{"formula": "Nb4Mo8IrRh3", "sg": "Cm, #8", "case": "biaxially strained by +3% in the (001) plane, cell otherwise fixed", "xc": "DFT-HSE06", "density of states within about 0.4 eV of the Fermi level [states/eV per atom]": 0.761, "energy relative to the unstrained cell [meV/atom]": 52.44, "mean in-plane stress, positive in tension [GPa]": 16.53}